According to r²SCAN-D4//ωB97X-D3(BJ), the gas-phase dissociative ionization e⁻ + MgCl(NCO) → Mg(NCO) + Cl⁺ + 2 e⁻ (remark: not checked against measurements) has a 0 K thermochemical threshold energy of 17.72 eV.

At the r²SCAN-D4//ωB97X-D3(BJ) level, the gas-phase dissociative ionization e⁻ + CrCl3 → CrCl2 + Cl⁺ + 2 e⁻ (remark: not checked against measurements) shows a 0 K thermochemical threshold energy of 16.32 eV.

At the CCSD(T)//ωB97X-D3(BJ) level, the formation of the SiF2(OSiH3)⁺/F⁻ ion pair in electron collisions with free SiF3(OSiH3) molecules (remark: not checked against measurements) shows a 0 K thermochemical threshold energy of 11.61 eV.

According to PBE0-D3(BJ)//ωB97X-D3(BJ), the gas-phase reaction e + SnClI2 → SnClI + I⁺ + 2e (remark: not checked against measurements) has a 0 K thermochemical threshold energy of 11.40 eV.

According to B2GP-PLYP-D3(BJ)//ωB97X-D3(BJ), dissociative ionization of gas-phase IrBr(CO) by electron impact to give Ir(CO)⁺ + Br + 2e⁻ (remark: not checked against measurements) has a 0 K thermochemical threshold energy of 11.52 eV.

At the ωB97M-V//ωB97X-D3(BJ) level, the dissociative attachment process e + RhI(CO)3 → I + Rh(CO)3⁻ in the gas phase (remark: not checked against measurements) shows a 0 K thermochemical threshold energy of 0.52 eV.

At the PBE0-D3(BJ)//ωB97X-D3(BJ) level, electron-attachment-induced CO loss from gas-phase Ir(CO)(PH3) giving Ir(PH3)⁻ (remark: not checked against measurements; a ground state's spin is unsure) shows a 0 K thermochemical threshold energy of 1.90 eV.

According to B2GP-PLYP-D3(BJ)//ωB97X-D3(BJ), the formation of the SnBrI2⁺/I⁻ ion pair in electron collisions with free SnBrI3 molecules (remark: not checked against measurements) has a 0 K thermochemical threshold energy of 7.22 eV.

According to ωB97M-V//ωB97X-D3(BJ), the C6H6⁺ + Ru + 2e⁻ fragmentation channel of gas-phase Ru(C6H6) under electron ionization (remark: not checked against measurements; an atom's spin-orbit lowering may be too small) has a 0 K thermochemical threshold energy of 10.99 eV.

At the r²SCAN-D4//ωB97X-D3(BJ) level, the gas-phase dissociative electron attachment e⁻ + GeCl2(OiPr) → GeCl(OiPr) + Cl⁻ (remark: not checked against measurements) shows a 0 K thermochemical threshold energy of -1.50 eV.

According to PBE0-D3(BJ)//ωB97X-D3(BJ), the gas-phase ion-pair formation e⁻ + c-C4F6 → C4F5⁺ (SMILES F[C]1C(F)=C(F)C1(F)F) + F⁻ + e⁻ (parent molecule: hexafluorocyclobutene) (remark: not checked against measurements) has a 0 K thermochemical threshold energy of 9.68 eV.

According to r²SCAN-D4//ωB97X-D3(BJ), electron-attachment-induced CO loss from gas-phase IrH(CO)4 giving IrH(CO)3⁻ (remark: not checked against measurements) has a 0 K thermochemical threshold energy of -0.21 eV.

At the ωB97M-V//ωB97X-D3(BJ) level, the gas-phase reaction e + HfCl2Br → HfClBr + Cl⁺ + 2e (remark: not checked against measurements; spin-contaminated) shows a 0 K thermochemical threshold energy of 18.03 eV.

According to ωB97M-V//ωB97X-D3(BJ), the dissociative attachment process e + MnH(CO)3 → H + Mn(CO)3⁻ in the gas phase (remark: not checked against measurements; a ground state's spin is unsure; spin-contaminated) has a 0 K thermochemical threshold energy of 1.49 eV.

According to PBE0-D3(BJ)//ωB97X-D3(BJ), the gas-phase dissociative electron attachment e⁻ + Re(O)H → ReH⁻ + O (remark: not checked against measurements; includes a large, rough spin-orbit shift; a ground state's spin is unsure) has a 0 K thermochemical threshold energy of 5.52 eV.

According to CCSD(T)//ωB97X-D3(BJ), the gas-phase negative-ion formation process RuH + e⁻ → H + Ru⁻ (remark: not checked against measurements; an atom's spin-orbit lowering may be too small) has a 0 K thermochemical threshold energy of 1.60 eV.